Compound	Symmetry	System	Theory	Remark	Result
WZr3	Immm	-	r2SCAN meta-GGA	-	density of states N(E) averaged over approximately EF ± 0.2 eV 0.969 states/eV per atom; Fermi-surface average of vF 3.881 10⁵ m/s; unscreened plasma energy averaged over polarisation directions 4.706 eV; bulk resistivity × MFP, directional mean 10.71 10⁻¹⁶ Ω m²
ordered Ge0.25Si0.75	Cc	+3% strain along the [100] axis, no transverse cell relaxation	GFN1-xTB (tight binding)	-	density of states N(E) averaged over approximately EF ± 0.2 eV 0.103 states/eV per atom; strain energy 6.635 meV atom⁻¹; tension-positive uniaxial stress 3.217 GPa
AlIn3S4	Pm-3m	-	DFT-LDA	doubtful	density of states N(E) averaged over approximately EF ± 0.2 eV 0.439 states/eV per atom
WTiSi2	Pmn21	-	GGA-PBEsol	doubtful: the average over energy may be far from the value at the Fermi level itself, and can even change the other way	density of states N(E) averaged over approximately EF ± 0.2 eV 0.486 states/eV per atom
Cu2PtZr	Cmcm	-	HSE06 hybrid DFT	-	density of states N(E) averaged over approximately EF ± 0.2 eV 0.410 states/eV per atom
MoTiGe4	Cmmm	-	r2SCAN meta-GGA	-	density of states N(E) averaged over approximately EF ± 0.2 eV 0.392 states/eV per atom; unscreened plasma energy averaged over polarisation directions 4.702 eV; bulk resistivity × MFP, directional mean 14.26 10⁻¹⁶ Ω m²
SnY2CaC	P4/mmm	-	DFT-LDA	-	density of states N(E) averaged over approximately EF ± 0.2 eV 0.131 states/eV per atom
PdV5	Cmmm	-	GGA-PBEsol	-	density of states N(E) averaged over approximately EF ± 0.2 eV 0.899 states/eV per atom; GH 79.84 GPa; Hill-averaged Young's modulus 212.2 GPa; unscreened plasma energy averaged over polarisation directions 4.463 eV; bulk resistivity × MFP, directional mean 9.235 10⁻¹⁶ Ω m²; VRH Poisson's ratio 0.329
Al5AgTa2	P4/mmm	-	r2SCAN meta-GGA	-	density of states N(E) averaged over approximately EF ± 0.2 eV 0.530 states/eV per atom
PtInSi	F-43m	-	r²SCAN+rVV10	-	density of states N(E) averaged over approximately EF ± 0.2 eV 0.338 states/eV per atom; Fermi-surface average of vF 9.531 10⁵ m/s; unscreened plasma energy averaged over polarisation directions 6.863 eV; bulk resistivity × MFP, directional mean 11.27 10⁻¹⁶ Ω m²
Nb3Ta2CN4	P3m1	-	AM05	-	density of states N(E) averaged over approximately EF ± 0.2 eV 0.309 states/eV per atom
WGe2	I4/mmm	ε_[110] = +1%, uniaxial	v2-sregTM	-	density of states N(E) averaged over approximately EF ± 0.2 eV 0.236 states/eV per atom; Fermi-surface average of vF 4.376 10⁵ m/s
Bi3AlGa3N	Pmm2	-	OFR2	-	density of states N(E) averaged over approximately EF ± 0.2 eV 0.313 states/eV per atom
ZrTe2	R-3m	-0.5% biaxial strain in the (0001) plane	DFT-LDA	-	density of states N(E) averaged over approximately EF ± 0.2 eV 0.314 states/eV per atom; Fermi-surface average of vF 4.727 10⁵ m/s; strain energy 0.287 meV atom⁻¹; direction-averaged in-plane stress σip (positive for tension) -0.416 GPa
Pd3MoTi2Ge3	Amm2	-	r²SCAN+SOC	-	density of states N(E) averaged over approximately EF ± 0.2 eV 0.710 states/eV per atom
GeHf3C3Sn	Amm2	-	HSE06 hybrid DFT	-	density of states N(E) averaged over approximately EF ± 0.2 eV 0.290 states/eV per atom